Sr$_4$MnPdO$_6$ (strontium manganese palladium oxide) [No. 12] by LDA (remark: doubtful: it includes the strain energy of another functional's geometry) -> formation energy referenced to the Immm phases of Sr$_2$MnO$_3$ and Sr$_2$PdO$_3$ -21.84 meV atom⁻¹